Task: estimate the PBEsol result for C2 Ge1 Si2 Sn1(100) in Imm2 (7.8 Å film).
Answer: electronic DOS in a window of about ±0.2 eV centered on the Fermi energy 0.164 states/eV per atom

Task: estimate the PBE result for Ir1 Pt1 Si2(010) in P21/m (7.1 Å film).
Answer: electronic DOS in a window of about ±0.2 eV centered on the Fermi energy 0.453 states/eV per atom

Task: estimate the rev-vdW-DF2 result for the (010) surface of CoNiSi2 in Pmc21 (17.2 Å film).
Answer: electronic DOS in a window of about ±0.2 eV centered on the Fermi energy 0.416 states/eV per atom

Q: What does LDA (VWN) give for the (111) surface of Pd in Fm-3m (4.5 Å film)?
A: The electronic DOS in a window of about ±0.2 eV centered on the Fermi energy is 2.344 states/eV per atom.

Task: estimate the PBEsol+D3(BJ) result for Au in Fm-3m.
Answer: electronic DOS in a window of about ±0.2 eV centered on the Fermi energy 0.287 states/eV per atom and average Fermi velocity 13.28 10⁵ m/s

Task: estimate the PBEsol result for Mo1 N2 Zr1(11-20) in P-6m2 (8.8 Å film).
Answer: electronic DOS in a window of about ±0.2 eV centered on the Fermi energy 0.494 states/eV per atom

Task: estimate the LDA result for the (101) surface of Zr2Ir in I4/mcm (10.6 Å film).
Answer: electronic DOS in a window of about ±0.2 eV centered on the Fermi energy 1.143 states/eV per atom

Task: estimate the PBE result for the (100) surface of WVO4 in Cmmm (13.3 Å film).
Answer: electronic DOS in a window of about ±0.2 eV centered on the Fermi energy 0.388 states/eV per atom, spin polarization ratio near the Fermi energy 50.52 % and largest on-site spin moment 1.265 Bohr magnetons

Task: estimate the PBEsol result for Hf1 Si1 in P63/mmc.
Answer: electronic DOS in a window of about ±0.2 eV centered on the Fermi energy 0.347 states/eV per atom

Q: What does r2SCAN give for Cd1 Pt2 Sn1(11-20) in P-6m2 (8.3 Å film) (remark: doubtful)?
A: The electronic DOS in a window of about ±0.2 eV centered on the Fermi energy is 0.342 states/eV per atom.

Task: estimate the LDA result for S1 Se1 Ti1 in P63mc (remark: doubtful).
Answer: electronic DOS in a window of about ±0.2 eV centered on the Fermi energy 0.282 states/eV per atom

Task: estimate the LDA result for Bi3 Pt2 Sb1(0001) in R-3 (11.9 Å film).
Answer: electronic DOS in a window of about ±0.2 eV centered on the Fermi energy 0.614 states/eV per atom

Q: What does LDA give for LaY in P-6m2?
A: The electronic DOS in a window of about ±0.2 eV centered on the Fermi energy is 1.651 states/eV per atom.

Q: What does PBEsol give for the (11-20) surface of RuIr in P-6m2 (5.4 Å film)?
A: The electronic DOS in a window of about ±0.2 eV centered on the Fermi energy is 1.611 states/eV per atom.

Q: What does RPBE give for Al1 Au2 Mn1(110) in Fm-3m (9.0 Å film)?
A: The electronic DOS in a window of about ±0.2 eV centered on the Fermi energy is 0.462 states/eV per atom, the spin polarization ratio near the Fermi energy is -28.87 % and the largest on-site spin moment is 4.057 Bohr magnetons.

Task: estimate the PBE result for Mo1 P1(11-20) in P-6m2 (8.0 Å film).
Answer: electronic DOS in a window of about ±0.2 eV centered on the Fermi energy 0.927 states/eV per atom

Q: What does PBEsol give for Al2 Ni1 in Immm?
A: The electronic DOS in a window of about ±0.2 eV centered on the Fermi energy is 0.266 states/eV per atom and the average Fermi velocity is 7.822 10⁵ m/s.

Q: What does PBE give for a thin (010)-oriented layer of Hf1 O4 W1 (about 10 Å thick ({110} on the underlying tetragonal axes))?
A: The electronic DOS in a window of about ±0.2 eV centered on the Fermi energy is 0.699 states/eV per atom.

Task: estimate the PBE result for Al2 Ni1 Ru1(110) in P4/mmm (4.2 Å film) (remark: doubtful).
Answer: electronic DOS in a window of about ±0.2 eV centered on the Fermi energy 0.714 states/eV per atom

Q: What does revPBE give for Ir1 Mn3(10-10) in P63/mmc (8.8 Å film) (remark: doubtful)?
A: The electronic DOS in a window of about ±0.2 eV centered on the Fermi energy is 0.981 states/eV per atom.

Q: What does PBE give for Mn1 Ni2 in I4/mmm?
A: The electronic DOS in a window of about ±0.2 eV centered on the Fermi energy is 0.970 states/eV per atom, the average Fermi velocity is 2.951 10⁵ m/s, the spin polarization ratio near the Fermi energy is -12.99 % and the largest on-site spin moment is 3.257 Bohr magnetons.

Q: What does LDA give for gamma-MoNi3(100) (8.3 Å film)?
A: The electronic DOS in a window of about ±0.2 eV centered on the Fermi energy is 0.864 states/eV per atom.

Q: What does PBE give for the (110) surface of Mo2CoS4 in C2/m (9.2 Å film)?
A: The electronic DOS in a window of about ±0.2 eV centered on the Fermi energy is 0.623 states/eV per atom.

Q: What does LDA give for B1 Ni2(101) in I4/mcm (8.1 Å film)?
A: The electronic DOS in a window of about ±0.2 eV centered on the Fermi energy is 0.638 states/eV per atom.